Computed values

- HfZrO4 (Cmmm), +3% uniaxial strain along [100], other dimensions held: GLLB-SC calculated energy gap 6.51 eV
- Mn<sub>2</sub>CoFeB<sub>4</sub> (Pm, #6): PBE electronic DOS in a window of about ±0.2 eV centered on the Fermi energy 0.518 states/eV per atom, spin polarization ratio near the Fermi energy -44.26 %, maximum local spin moment 1.642 Bohr magnetons